DFT results

AgIrTe4 (P2/m) was studied in r²SCAN+rVV10, where its g(E_F) equals 0.27 per eV per atom.
Y2Pd2Cu (Immm) was studied in r2SCAN, where its mean Bader basin volume V_Bader of Y equals 16.2 Å³, its mean Bader basin volume V_Bader of Pd equals 24.8 Å³ and its mean Bader basin volume V_Bader of Cu equals 18.7 Å³.
Na2Ni(C5O5)2·6H2O (P-1) was studied in r²SCAN+U+rVV10, where its average electron effective mass equals 30.00 m₀.
FePd6Zn5 (C2/m) was studied in r2SCAN, where its largest magnetic moment from the spin density integrated over an atomic sphere equals 3.34 μ_B.
YSc2Ag4Si4 (Immm) was studied in r2SCAN, where its 44 component of the elastic stiffness tensor in Voigt notation equals 67.4 GPa, its 55 component of the elastic stiffness tensor in Voigt notation equals 53.0 GPa and its 66 component of the elastic stiffness tensor in Voigt notation equals 79.6 GPa.
monoclinic Li2SnO3 (C2/c) was studied in r²SCAN shifted to the HSE06 gap, where its index of refraction at 589 nm for light polarized perpendicular to the ab-plane equals 1.82, its refractive index for 589 nm light polarised parallel to the a-axis equals 1.85 and its RI at 589 nm (along b) equals 1.85.
YMn2Si (R3m) was studied in r2SCAN, where its Y-site V_zz equals -2.56 ×10²¹ V/m², its electric field gradient asymmetry η at the yttrium nucleus equals 0.00, its Si-site V_zz equals 0.73 ×10²¹ V/m² and its electric field gradient asymmetry η at the silicon nucleus equals 0.00.
Cu17Mg7O24 (Pmm2) was studied in r²SCAN shifted to the HSE06 gap, where its energy at which direct absorption first reaches 1 per micrometre equals 3.36 eV, its calculated absorption threshold measured from the band-gap energy equals 0.58 eV, its energy at which direct absorption first reaches 10 per micrometre equals 3.63 eV, its direct contribution to the absorption coefficient at 589 nm equals 0.00 per μm and its limiting efficiency of a 0.5-micrometre-thick solar cell based on the direct absorption spectrum equals 2.6 %.
Within r2SCAN, Ba2CrO5 (I4mm) is found to have a Ba-site V_zz of -4.44 ×10²¹ V/m², an electric field gradient asymmetry η at the barium nucleus of 0.51, an absolute value of the nuclear quadrupole coupling constant of barium of 25.4 MHz, a highest Ba NQR frequency of 13.2 MHz, a Cr-site V_zz of 6.02 ×10²¹ V/m² and an electric field gradient asymmetry η at the chromium nucleus of 0.00.
Cu8Zn2Ga (C2/m) was studied in r2SCAN, where its ρλ along the worst axis equals 8.75 ×10⁻¹⁶ Ω m².
Ba3Pd2Ga9 (Immm) was studied in r2SCAN, where its CIE L* equals 81, its CIE 1976 a* coordinate equals 0.00, its yellowness (b*) equals 3 and its chroma (C*_ab) equals 3.
Within r2SCAN, Zr6FeSb2 (P-62m) is found to have a g(E_F) of 0.64 per eV per atom.